Simulation summary

r2SCAN+rVV10 predicts that MnRbSb [P4/nmm, no. 129] has a first moment of the normalized rubidium partial phonon density of states of 78 cm-1, a first moment of the normalized manganese partial phonon density of states of 145 cm-1 and a first moment of the normalized antimony partial phonon density of states of 105 cm-1.
r2SCAN meta-GGA gives O<sub>5</sub>PTa [Cc, no. 9] (remark: signs depend on the cell's orientation) a clamped-ion electro-optic coefficient r<sub>33</sub> of 1.22 pm/V, a clamped-ion electro-optic coefficient r<sub>31</sub> of 0.47 pm/V, a clamped-ion electro-optic coefficient r<sub>53</sub> of 0.44 pm/V, a clamped-ion electro-optic coefficient r<sub>13</sub> of 0.43 pm/V, a clamped-ion electro-optic coefficient r<sub>51</sub> of 0.38 pm/V and a clamped-ion electro-optic coefficient r<sub>11</sub> of 0.46 pm/V.